Task: estimate the r2SCAN+U shifted to the HSE06 gap result for LaCe2O4Br in P2/m.
Answer: n (E ∥ b, λ = 589 nm) 2.06, RI at 589 nm (vibration direction 34° from a) 2.09 and RI at 589 nm (32° from the c axis) 2.15

Task: estimate the r2SCAN shifted to the HSE06 gap result for RbTlRhF6 (rubidium thallium rhodium fluoride) in P312.
Answer: refractive index at 589 nm 0.89

Q: What does r2SCAN+rVV10 shifted to the HSE06 gap give for Cr(O2)F2 in C2/m?
A: The refractive index nearly perpendicular to (100) at a wavelength of 589 nm is 1.62, the n (E ∥ b, λ = 589 nm) is 1.70 and the RI at 589 nm (4° from the c axis) is 2.53.

Q: What does r2SCAN+rVV10 shifted to the HSE06 gap give for K2CuIBr6 in I4/mmm?
A: The refractive index at 589 nm is 1.98.

Q: What does r2SCAN+rVV10 shifted to the HSE06 gap give for C16H20Fe4MoN4O20 in I-42m?
A: The ordinary refractive index at 589 nm is 1.82 and the real part of the refractive index for E ∥ c at 589 nm is 1.60.

Task: estimate the r2SCAN+rVV10 shifted to the HSE06 gap result for K4Ce3DyS8 in R-3m.
Answer: ordinary refractive index at 589 nm 2.11 and real part of the refractive index for E ∥ c at 589 nm 1.99

Q: What does r2SCAN+rVV10 shifted to the HSE06 gap give for ordered RbI0.5Br1.5 in P4_2/nmc?
A: The refractive index at 589 nm is 2.99 and the birefringence at a wavelength of 589 nm is 4.018.

Q: What does r2SCAN+U shifted to the HSE06 gap give for LiMn2O2(SO4)2 in P1?
A: The refractive index at 589 nm is 1.53.

Q: What does r2SCAN+rVV10 shifted to the HSE06 gap give for Na3Ce2NpSe6 (sodium cerium neptunium selenide) in C2/m?
A: The RI (λ = 589 nm, ⊥ ab plane) is 2.27, the index of refraction along a at a wavelength of 589 nm is 2.58 and the n (E ∥ b, λ = 589 nm) is 2.59.

Task: estimate the r2SCAN+U+rVV10 shifted to the HSE06 gap result for TlFe2AuCl8 in P-1.
Answer: RI at 589 nm (30° from the c axis) 2.05 and RI at 589 nm (60° from the c axis) 2.14

Task: estimate the r2SCAN shifted to the HSE06 gap result for Na4CuAgP2 in C2/m.
Answer: refractive index at 589 nm 3.30

Q: What does r2SCAN+rVV10 shifted to the HSE06 gap give for K4La3UTe8 (potassium lanthanum uranium telluride) in R-3m?
A: The ordinary refractive index at 589 nm is 2.44 and the real part of the refractive index for E ∥ c at 589 nm is 2.35.

Task: estimate the r2SCAN shifted to the HSE06 gap result for LiHgZn2F8 in Cmmm.
Answer: refractive index at 589 nm 2.15

Q: What does r2SCAN shifted to the HSE06 gap give for K4Ru2OF10 in I4/mmm?
A: The refractive index at 589 nm is 2.48.

Task: estimate the r2SCAN shifted to the HSE06 gap result for LaCeAg2O2Se2 in P4mm.
Answer: ordinary refractive index at 589 nm 2.47 and real part of the refractive index for E ∥ c at 589 nm 2.48

Task: estimate the r2SCAN+rVV10 shifted to the HSE06 gap result for C28H26Si2 in P-1.
Answer: refractive index at 589 nm 1.23

Q: What does r2SCAN+U shifted to the HSE06 gap give for Ag5Cr2F12 (silver chromium fluoride) in C2/m?
A: The refractive index at 589 nm is 1.81.

Q: What does r2SCAN+U shifted to the HSE06 gap give for BaLa3Ti4O12 in P1?
A: The RI at 589 nm (vibration direction 44° from a) is 1.54 and the refractive index n at 44° from [010] (λ = 589 nm) is 2.32.

Task: estimate the r2SCAN shifted to the HSE06 gap result for K3Ru2O6 (potassium ruthenium oxide) in R3.
Answer: refractive index at 589 nm 2.21

Q: What does r2SCAN shifted to the HSE06 gap give for Na3RhH4 in Cmcm?
A: The refractive index at 589 nm is 1.91.

Task: estimate the r2SCAN+rVV10 shifted to the HSE06 gap result for K2NpI2Cl4 in C2/m.
Answer: RI (λ = 589 nm, close to the ac-plane normal) 1.83, RI at 589 nm (14° from the c axis) 1.85 and RI at 589 nm (vibration direction 48° from a) 1.97

Q: What does r2SCAN+rVV10 shifted to the HSE06 gap give for BeIn2Cl4 (beryllium indium chloride) in I-42m?
A: The refractive index at 589 nm is 2.13.

Task: estimate the r2SCAN shifted to the HSE06 gap result for Rb3BiF7 in Cm.
Answer: index of refraction at 589 nm almost perpendicular to the ab-plane 1.49, n (E ∥ b, λ = 589 nm) 1.51 and RI at 589 nm (vibration direction 9° from a) 1.52

Task: estimate the r2SCAN+rVV10 shifted to the HSE06 gap result for ordered FeSe0.5S0.5 in P4mm.
Answer: ordinary refractive index at 589 nm 3.90 and real part of the refractive index for E ∥ c at 589 nm 2.54

Q: What does r2SCAN+rVV10 shifted to the HSE06 gap give for BaLaMnTe4 (barium lanthanum manganese telluride) in P2_1/m?
A: The refractive index at 589 nm is 2.60.

Task: estimate the r2SCAN+U+rVV10 shifted to the HSE06 gap result for V3TeBr4Cl3 in P1.
Answer: RI at 589 nm (vibration direction 25° from a) 2.25, RI at 589 nm (54° from the c axis) 2.47 and refractive index n at 35° from [010] (λ = 589 nm) 2.85

Q: What does r2SCAN+rVV10 shifted to the HSE06 gap give for C12H8AgF6N6P in P-1?
A: The refractive index at 589 nm is 1.47.

Task: estimate the r2SCAN+rVV10 shifted to the HSE06 gap result for Fr2PdI2Cl4 in I4/mmm.
Answer: refractive index at 589 nm 2.68

Q: What does r2SCAN+U+rVV10 shifted to the HSE06 gap give for CoW2Cl10 in Cc?
A: The RI at 589 nm (22° from the c axis) is 2.18, the n (E ∥ b, λ = 589 nm) is 2.30 and the RI at 589 nm (vibration direction 34° from a) is 2.55.

Q: What does r2SCAN+U+rVV10 shifted to the HSE06 gap give for GaTiI4 in C2/m?
A: The refractive index at 589 nm is 1.97.

Q: What does r2SCAN+U+rVV10 shifted to the HSE06 gap give for Co(CO3)(O2) in P1?
A: The RI at 589 nm (vibration direction 42° from a) is 1.61, the RI at 589 nm (vibration direction 49° from a) is 1.75 and the refractive index n at 35° from [010] (λ = 589 nm) is 1.96.

Q: What does r2SCAN+rVV10 shifted to the HSE06 gap give for RbNpS2 (rubidium neptunium sulfide) in P6_3/mmc?
A: The refractive index at 589 nm is 2.37.